First-principles data

MgO (100) surface, no adsorbates, ligand transfer O* + SiF4 → O-SiF3* + F*, which hands F to a top Mg atom (originally bonded to 5 O), in-plane supercell area: 1.41 nm2; r2SCAN+rVV10 (remark: includes a rearrangement of the surface); bond length of the newly formed F–Mg bond in the product state: 2.02 angstrom; bond length of the newly formed Si–O bond in the product state: 1.58 angstrom